Calculated properties

rhombohedral ZnGeN2 [#160], C-for-N substitution (next to 3 Ge and 1 Zn), 1 out of 14; SevenNet-0+D3(BJ) (machine-learned potential); ΔE_sub 1.7 eV
B2NP [R3m], (11-20) surface, 7.3 Å film; revPBE; electron affinity (EA) 4.7 eV